Simulation summary

* Pd_5/RuAl(110) (clean surface), lowest-lying isomer found, unreacted with the support: r2SCAN+rVV10 (remark: this method missed its lab check; the program warned about an electronic state; the slab's magnetism may be an artefact) −E_form per atom of the adsorbed cluster, relative to isolated adatoms (positive = stable) 0.16 eV, binding energy of one atom to the rest of the adsorbed cluster, relative to an isolated adatom (positive if bound) 0.41 eV, E_bind per atom, free-atom reference (positive = stable) 4.46 eV, binding energy relative to separate adsorbed clusters of 3 and 2 atoms (positive if bound) 0.46 eV
* Ni_4/β-Si3N4(10-10) with surface NH2 and NH densities of 4.5 and 4.5 nm⁻², respectively, lowest-lying isomer found, unreacted with the support: HSE06+D3(BJ)//r2SCAN+rVV10 (remark: the same calculation in r2SCAN+rVV10 missed its lab check; may include a change of the surface itself; an atom lies within the surface) −E_form per atom of the adsorbed cluster, relative to isolated adatoms (positive = stable) 1.07 eV
* a 5-atom Co cluster on Si(111), with one CH3 on each top Si atom, lowest form found, unreacted with the surface: r2SCAN+rVV10 (remark: this method missed its lab check; may include a change of the surface itself; an atom lies within the surface; the lowest form lies wholly beneath the top layer) −E_form per atom of the adsorbed cluster, relative to isolated adatoms (positive = stable) 0.66 eV, binding energy of one atom to the rest of the adsorbed cluster, relative to an isolated adatom (positive if bound) 1.14 eV, E_bind per atom, free-atom reference (positive = stable) 3.93 eV, binding energy relative to separate adsorbed clusters of 3 and 2 atoms (positive if bound) 1.82 eV
* supported Co4 cluster on SiO2(101) in the α-cristobalite phase (NH2 density 4.9 nm⁻²), lowest-lying isomer found, unreacted with the support: HSE06+D3(BJ)//r2SCAN+rVV10 (remark: the same calculation in r2SCAN+rVV10 missed its lab check; may include a change of the surface itself; rests on an intact structure that is metastable against reacting with the surface; the surface is metastable, as it has a lower form) −E_form per atom of the adsorbed cluster, relative to isolated adatoms (positive = stable) 0.76 eV, E_bind per atom, free-atom reference (positive = stable) 1.67 eV, binding energy relative to separate adsorbed clusters of 2 and 2 atoms (positive if bound) 1.12 eV
* a 2-atom Pd cluster on bare Ge(100), with buckled dimers (p(2×2)), lowest form found, including any reaction with the surface: PBEsol (remark: the same calculation in r2SCAN+rVV10 missed its lab check; an atom lies within the surface; the lowest form lies wholly beneath the top layer; it reacts with the surface, and a lower structure may well be missing) −E_form per atom of the adsorbed cluster, relative to isolated adatoms (positive = stable) -0.16 eV, E_f/atom, referenced to the bulk metal -0.15 eV, E_bind per atom, free-atom reference (positive = stable) 4.60 eV
* Sb_4/TiC(100) (clean surface), lowest-lying isomer found, unreacted with the support: RPBE (remark: the same calculation in r2SCAN+rVV10 missed its lab check) −E_form per atom of the adsorbed cluster, relative to isolated adatoms (positive = stable) 0.54 eV, binding energy of one atom to the rest of the adsorbed cluster, relative to an isolated adatom (positive if bound) 0.69 eV, E_bind per atom, free-atom reference (positive = stable) 2.56 eV, binding energy relative to separate adsorbed clusters of 2 and 2 atoms (positive if bound) 0.12 eV
* a 4-atom Ag cluster on bare rutile TiO2(110), lowest form found, unreacted with the surface: rev-vdW-DF2 (remark: the same calculation in r2SCAN+rVV10 missed its lab check; depends on the slab's thickness) −E_form per atom of the adsorbed cluster, relative to isolated adatoms (positive = stable) 0.85 eV, binding energy of one atom to the rest of the adsorbed cluster, relative to an isolated adatom (positive if bound) 0.68 eV, E_f/atom, referenced to the bulk metal 1.09 eV, E_bind per atom, free-atom reference (positive = stable) 1.67 eV, binding energy relative to separate adsorbed clusters of 2 and 2 atoms (positive if bound) 0.47 eV
* a 3-atom Pd cluster on 4H-SiC(0001), with one H on each top Si atom, lowest form found, including any reaction with the surface: r2SCAN+rVV10 (remark: this method missed its lab check; it reacts with the surface, and a lower structure may well be missing) −E_form per atom of the adsorbed cluster, relative to isolated adatoms (positive = stable) 0.64 eV, E_bind per atom, free-atom reference (positive = stable) 3.36 eV
* a 2-atom Mo cluster on bare monoclinic ZrO2(-111), lowest form found, unreacted with the surface: HSE06+D3(BJ)//r2SCAN+rVV10 (remark: the same calculation in r2SCAN+rVV10 missed its lab check; rests on an intact structure that is metastable against reacting with the surface) −E_form per atom of the adsorbed cluster, relative to isolated adatoms (positive = stable) 1.33 eV, binding energy of one atom to the rest of the adsorbed cluster, relative to an isolated adatom (positive if bound) 2.65 eV